{"compound": "a shorted capacitor of polar (Pca21) Hf0.5Zr0.5O2 (001) between Ti-ended TiN(111) electrodes", "system": "8 cation planes thick, ordered alloy, rock-salt TiN strained to fit the film, abrupt single-domain model, polarization counted from cubic fluorite, with 1/2 O removed and 1/2 N added for each outermost cation at its top interface, polarized toward the top interface", "method": "spin-polarized r²SCAN+rVV10 on geometries relaxed without spin", "remark": "the same calculation in HSE06 missed its lab check; the film became distorted at an interface", "electron barrier height for polarization directed away from the interface [eV]": 0.95, "Φn (P pointing toward the interface) [eV]": 0.54, "Schottky barrier for holes ΦBp (P away from the contact) [eV]": 3.64, "p-type SBH (polarization into the interface) [eV]": 4.05}